Computed values

Q: What does HSE06 give for interstitial Si in β-Si3N4 [P63/m] (net spin 0 μB at charge -2 and 1 μB at charge -3) (remark: such energies were too low in their lab check)?
A: The vertical photoionization energy (electron release from charge -3) is 2.24 eV and the vertical emission energy if radiative (hole capture at charge -3) is 3.53 eV.

Task: estimate the r²SCAN result for a S-for-O substitution in monoclinic hafnium(IV) oxide [P2$_1$/c, no. 14] (3-fold Hf-coordinated O site, mean distance 2.08 Å, total magnetic moment 1 μB for q = +3 and 0 μB for q = +2) (remark: it has rearranged away from the named sites; one charge is never the lowest (negative U); the host also self-traps holes; such energies were too low in their lab check).
Answer: vertical photoionization energy (hole release from charge +3) 1.46 eV

Task: estimate the r²SCAN result for Ru on Zr's site in monoclinic ZrO2 [P21/c] (net spin 1 μB at charge -3 and 0 μB at charge -4, in a metastable form at charge -3) (remark: one charge is never the lowest (negative U); a lower electronic state was found; such energies were too low in their lab check).
Answer: vertical photoionization energy (electron release from charge -4) 1.89 eV

Task: estimate the HISS result for a P-for-Al substitution in corundum (aluminum(III) oxide) (μ$_{tot}$(q = +2) = 0 μB, μ$_{tot}$(q = +1) = 1 μB) (remark: one charge is never the lowest (negative U); such values missed their lab check).
Answer: vertical photoionization energy (electron release from charge +1) 6.76 eV and vertical emission energy if radiative (hole capture at charge +1) 2.68 eV

Task: estimate the HSE06 result for a Pd-for-Si substitution in quartz (silicon(IV) oxide) [P3$_2$21, no. 154] (μ$_{tot}$(q = -2) = 0 μB, μ$_{tot}$(q = -3) = 1 μB) (remark: a lower electronic state was found; an unsure charge correction; a lower state was found; such energies were too low in their lab check).
Answer: vertical photoionization energy (electron release from charge -3) 2.84 eV and vertical emission energy if radiative (hole capture at charge -3) 4.98 eV

Task: estimate the HISS result for a Pt-for-Ga substitution in InGaZnO$_4$ (indium gallium zinc oxide) [P2/m, no. 10] (ordered-cation model, N↑ − N↓ equivalent to 1 μB at q = 0 and 0 μB at q = -1) (remark: such values missed their lab check).
Answer: vertical photoionization energy (electron release from charge -1) 2.49 eV and vertical emission energy if radiative (hole capture at charge -1) 1.56 eV

Q: What does DD-r2SCAN give for a N-for-O substitution in β-gallium sesquioxide [C2/m, no. 12] (O site, CN = 3 (Ga), d$_{avg}$ = 1.91 Å, M = 0 μB (q = +3), 1 μB (q = +2), metastable at q = +3) (remark: one charge is never the lowest (negative U); a lower electronic state was found; the host also self-traps holes; such values missed their lab check)?
A: The vertical photoionization energy (hole release from charge +3) is 2.81 eV.

Q: What does r²SCAN give for a S-for-Si substitution in 4H-carborundum [P6$_3$mc, no. 186] (k configuration on the Si sublattice, M(q = +2) = 0 μ_B, M(q = +1) = 1 μ_B) (remark: the same atoms are lower as another defect; such energies were too low in their lab check)?
A: The vertical photoionization energy (electron release from charge +1) is 2.16 eV and the vertical emission energy if radiative (hole capture at charge +1) is 0.44 eV.

Task: estimate the DD-r2SCAN result for Sc on Ga's site next to a vacancy of N in wurtzite GaN [P63mc] (net spin 1 μB at charge 0 and 2 μB at charge -1) (remark: the spin is unsure; such values missed their lab check).
Answer: vertical photoionization energy (electron release from charge -1) 1.04 eV and vertical emission energy if radiative (hole capture at charge -1) 2.65 eV

Task: estimate the HSE06 result for a vacancy of O in bixbyite In2O3 [Ia-3] (net spin 0 μB at charge +2 and 1 μB at charge +1) (remark: such energies were too low in their lab check).
Answer: vertical photoionization energy (electron release from charge +1) 0.59 eV

Task: estimate the r²SCAN result for a N-on-Al antisite in wurtzite aluminium nitride [P6$_3$mc, no. 186] (N↑ − N↓ equivalent to 2 μB at q = -2 and 1 μB at q = -3, higher-lying local minimum at q = -3) (remark: such energies were too low in their lab check).
Answer: vertical photoionization energy (electron release from charge -3) 2.41 eV and vertical emission energy if radiative (hole capture at charge -3) 2.50 eV

Q: What does r²SCAN give for an interstitial Ge atom in diamond cubic elemental silicon [Fd$\bar{3}$m, no. 227] (μ$_{tot}$(q = +2) = 0 μB, μ$_{tot}$(q = +1) = 1 μB) (remark: one charge is never the lowest (negative U); such energies were too low in their lab check)?
A: The vertical photoionization energy (electron release from charge +1) is 0.42 eV and the vertical emission energy if radiative (hole capture at charge +1) is 0.35 eV.

Q: What does DD-r2SCAN give for a Ga-for-Hf substitution in ordered Hf$_{0.5}$Zr$_{0.5}$O$_2$ [Pc, no. 7] (μ$_{tot}$(q = -2) = 1 μB, μ$_{tot}$(q = -3) = 0 μB) (remark: one charge is never the lowest (negative U); the same atoms are lower as another defect; a lower electronic state was found; such values missed their lab check)?
A: The vertical photoionization energy (electron release from charge -3) is 2.37 eV.

Task: estimate the DD-r2SCAN result for a Zr-for-La substitution in A-lanthanum sesquioxide (μ$_{tot}$(q = 0) = 1 μB, μ$_{tot}$(q = -1) = 0 μB) (remark: such values missed their lab check).
Answer: vertical photoionization energy (electron release from charge -1) 1.56 eV